{"formula": "monoclinic HfO₂", "sg": "P2₁/c, No. 14", "case": "ruthenium substitutional on hafnium, charge -1, spin 1/2, about C1 symmetry, nucleus: Ru with 6 O at 1.99 to 2.23 Å, part of the defect and with the most spin", "xc": "r2SCAN on HSE06 geometries", "spin density integrated over the atom's Voronoi cell [electrons]": 0.845}